1. rhombohedral La6YCd in R32, spin-orbit: if heavy: anisotropic Eliashberg theory in r2SCAN superconducting temperature by anisotropic Eliashberg theory in r2SCAN, with any correction for spin-orbit coupling 9.1 K
2. Ti4N3 in R-3m: anisotropic Eliashberg theory in r2SCAN superconducting temperature by anisotropic Eliashberg theory in r2SCAN, with any correction for spin-orbit coupling 3.1 K